Simulation summary

At the LAK on r2SCAN geometries level, an O atom (bonded to 1 In and 3 Zn; 3.57 Å from the defect) at interstitial H (charge +1; as a hydroxyl; nearest metals Zn at 2.2 Å, Zn at 2.3 Å, Zn at 2.5 Å, Zn at 2.7 Å and Zn at 2.7 Å) in amorphous In-Zn oxide (In:Zn = 1:3) (remark: such values missed their lab check; a learned potential made the glass) shows a ¹⁷O quadrupole coupling C_Q (eQV_zz/h) of 0.78 MHz. At the LAK on r2SCAN geometries level, an O atom (bonded to 1 In and 2 Ga; 3.08 Å from the defect) at an O vacancy (charge 0; the missing O was bonded to 1 In and 3 Ga; nearest metals Ga at 1.5 Å, Ga at 2.0 Å, Ga at 2.4 Å, In at 2.5 Å and Ga at 3.2 Å) in amorphous 1:4:1 indium-gallium-zinc oxide (remark: such values missed their lab check; a learned potential made the glass) shows a ¹⁷O quadrupole coupling C_Q (eQV_zz/h) of 5.40 MHz. At the r2SCAN level, an O atom (neighbours Zn at 1.98 Å (which has 5 O), In at 2.14 Å (6 O), In at 2.22 Å (4 O), In at 2.35 Å (6 O); 3.53 Å from the defect) at an O vacancy (charge 0; the missing O was bonded to 1 In, 1 Ga and 1 Zn; nearest metals In at 1.8 Å, Ga at 2.0 Å, Zn at 2.2 Å, In at 3.3 Å and In at 3.5 Å) in amorphous In-Ga-Zn oxide (In:Ga:Zn = 2:3:1) (remark: such values missed their lab check; a learned potential made the glass; includes a lasting rearrangement of the glass) shows a ¹⁷O quadrupole coupling C_Q (eQV_zz/h) of -1.90 MHz and an asymmetry parameter of the nuclear quadrupole interaction of 0.21. According to r2SCAN, an O atom (neighbours In at 2.15 Å (which has 5 O), In at 2.19 Å (6 O), In at 2.19 Å (6 O), In at 2.38 Å (6 O); 3.39 Å from the defect) at an O vacancy holding one H (charge +1; as H on metal; the missing O was bonded to 2 In and 1 Zn; nearest metals Zn at 1.9 Å, In at 2.2 Å, In at 2.6 Å, Zn at 2.7 Å and In at 3.3 Å) in amorphous In-Zn mixed oxide with a molar In-to-Zn ratio of 5:1 (remark: such values missed their lab check; a learned potential made the glass; includes a lasting rearrangement of the glass) has a ¹⁷O quadrupole coupling C_Q (eQV_zz/h) of -1.75 MHz and an asymmetry parameter of the nuclear quadrupole interaction of 0.19.